Calculated properties

Formula  Case  Functional  Remark  Peak restoring force on the H3O group [eV/Å]  Upward displacement of the H3O at maximum restoring force [Å]  Emission angle θ with respect to the surface normal as the H3O comes clear [°]  in-plane COM kinetic energy of the outgoing H3O as it escapes the surface [eV]  Rotational and vibrational kinetic energy of H3O on leaving the surface [eV]  Kinetic energy Ek of the slab as the H3O comes free of the surface [eV]
initially bare amorphous HfO2, then modified (added HBr: 10.0 per nm²)  recoil ejection of H3O from the surface, kick along the outward normal to the group H3O as a whole, which has no covalent bonds to the surface and whose O lies 1.36 Å below the highest atom, 1.19 nm² cell at 0 K, one trajectory after a recoil of 6.074 eV  r2SCAN molecular dynamics  a learned potential made the glass  0.98  2.73  9  0.07  0.03  0.09